an adlayer of chd on Ru(0001), 1.59 nm² cell, chd: 1,3-cyclohexadiene / optB88-vdW//rev-vdW-DF2 (remark: not checked against measurements; lies above a mixture of thinner and denser layers in rev-vdW-DF2) / mean adsorption energy per adsorbate (negative if bound) (3.1 per nm²): -1.54 eV
NO-covered Mo(321), in-plane cell area 1.11 nm² / optB88-vdW//rev-vdW-DF2 / mean adsorption energy per adsorbate (negative if bound) (5.4 per nm²): -3.67 eV / mean adsorption energy per adsorbate (negative if bound) (9.0 per nm²): -3.47 eV / mean adsorption energy per adsorbate (negative if bound) (10.8 per nm²): -3.45 eV / mean adsorption energy per adsorbate (negative if bound) (16.2 per nm²): -2.65 eV
CO-covered Rh(211), in-plane cell area 1.07 nm² / RPBE//rev-vdW-DF2 / mean adsorption energy per adsorbate (negative if bound) (14.1 per nm²): -0.97 eV / mean adsorption energy per adsorbate (negative if bound) (15.0 per nm²): -0.84 eV
an adlayer of NO on Si-terminated tetragonal MoSi2(112), 1.24 nm² cell / rev-vdW-DF2 (remark: not checked against measurements; the surface itself rearranges) / mean adsorption energy per adsorbate (negative if bound) (3.2 per nm²): -2.66 eV / mean adsorption energy per adsorbate (negative if bound) (4.8 per nm²): -2.67 eV / mean adsorption energy per adsorbate (negative if bound) (9.7 per nm²): -2.53 eV